Computed values

[r2SCAN ΔSCF on r2SCAN+rVV10 geometries] amorphous SiO2 bearing 4.1 silicon-bound CH3 groups per square nanometer, surface O atom (bonded to 2 Si, and to Hf of the adsorbate; 1.4 Å below the adsorbate-free surface's top heavy atom; one of 2 alike) beside intact adsorbed HfF4, θ = 0.69 nm⁻² (remark: its lab check passed, but had no case like this; one small patch, and a learned potential made the glass): oxygen 1s ionisation energy referred to the adsorbate-free surface's vacuum level after calibration against a single measured line = 537.62 eV, O 1s chemical shift referenced to the substrate's own O 1s line = 0.29 eV, initial-state contribution to the O 1s core-level shift relative to the substrate peak = 0.30 eV, ΔBE_final(O 1s) vs. substrate peak = -0.01 eV